Calculated properties

BaGa2GeSe6 (No. 1) was studied in DFT (r2SCAN), where its crystallographic density D_x equals 5.00 g/cm³, its formation energy with respect to competing phases equals 6 meV/atom and its E_coh equals 3.66 eV/atom. In experiments on BaGa2GeSe6 (trigonal, R3), the density is 5.201 g/cm³ (X-ray density).